Computed values

Q: What does DFT-PBEsol give for Ga_Si in MoSi2 [I4/mmm] (remark: not checked against measurements)?
A: The formation energy relative to the most stable Ga site in the extreme Mo-rich limit, where a native defect has zero formation energy is 0.00 eV, the formation energy relative to the most stable Ga site in the extreme Si-rich limit, where a native defect has zero formation energy is 0.99 eV and the formation energy relative to the most stable Ga site, at the midpoint of the chemical potential range is 0.00 eV.